Simulation summary

unsupported 6-cation-layer (010) slab cleaved from ferroelectric o-Hf0.5Zr0.5O2 (Pca21), spontaneous polarization along c, Hf/Zr/Hf/Zr plane sequence, top and bottom surfaces each with 3 H2O added per 27 Å² / HSE06 on r2SCAN+rVV10 geometries (remark: not checked against measurements; some molecules are loosely bound and turn easily; sensitive to the arrangement of H) / unsigned vacuum potential jump ΔV_vac between opposite faces 0.01 eV / ionisation potential shift relative to the clean slab (measured from the bulk valence band maximum, averaged over the two faces) -1.34 eV
cubic gallium(III) arsenide, Pt-for-Ga substitution, total magnetic moment 1 μB for q = 0 and 0 μB for q = -1 / DD-r2SCAN (remark: the spin is unsure) / (−1/0) acceptor level above the valence band 0.75 eV / (−1/0) acceptor level below the conduction band 0.60 eV
amorphous InGaZnO4, In atom (bonded to 6 O; 2.60 Å from the defect) at interstitial H (charge +1; as a hydroxyl; nearest metals Zn at 2.3 Å, Zn at 2.3 Å, Zn at 2.5 Å, In at 2.6 Å and Ga at 2.9 Å) / LAK on r2SCAN geometries (remark: such values missed their lab check, which had only other elements; a learned potential made the glass) / ¹¹⁵In quadrupolar coupling constant C_Q 235 MHz
Cs–Hg pair (neutral atoms, isolated), lowest electronic state found, interaction energy divided by the bare nuclear Coulomb repulsion / scalar-relativistic r2SCAN (remark: not checked against measurements) / screening function χ at an internuclear separation of 0.9 Å 0.00834 / screening function χ at an internuclear separation of 1 Å 0.00588 / screening function χ at an internuclear separation of 1.1 Å 0.00415 / screening function χ at an internuclear separation of 1.2 Å 0.00296 / screening function χ at an internuclear separation of 1.3 Å 0.00214 / screening function χ at an internuclear separation of 1.4 Å 0.00156
clean Si(001)-2×1, strained by +3.0% in its plane, reaction Ga (adatom) + Si (top layer) → Ga (top layer) + Si (adatom) (incorporation of an adatom), 2.51 nm² cell / rev-vdW-DF2//r2SCAN+rVV10 (remark: not checked against measurements; a bare dimer is flat rather than buckled in some state; includes a rearrangement of the surface; on this stretched face a flat dimer may be lower) / incorporation energy (negative if favorable) 0.33 eV
a-Si3N4 surface bearing 4.3 NH2 groups and 4.3 NH groups per nm², MoCl5 adsorbed on a full inhibitor layer of butanoic acid (bound by nPrCOOH + NH2* → C4H7O2* + NH3; 4.3 per nm²), supercell area of 1.16 nm² / HSE06-D3(BJ)//r2SCAN+rVV10 (remark: not checked against measurements; its electronic state is in doubt; one patch of a glass that a learned potential made; the slab has a lower form) / molecular ΔE_ads (negative for binding) -0.62 eV
the gas-phase dissociative electron attachment e⁻ + TeI → Te + I⁻ / r2SCAN-D4//ωB97X-D3(BJ) (remark: not checked against measurements) / thermochemical onset at 0 K -1.11 eV
monoclinic gallia, N-H pair (N_O–H_i), charge +1, spin 1/2, on the O site with 3 Ga at a mean 1.87 Å, about C1 symmetry, nucleus: Ga with 5 O at 1.95 to 2.11 Å and 1 N at 1.96 Å, 1.96 Å from the atom with the most spin / HSE06 (remark: this charge is never the stable one; the sign means little, as η is near 1) / e²qQ/h for ⁶⁹Ga -21.5 MHz / EFG asymmetry parameter η 0.90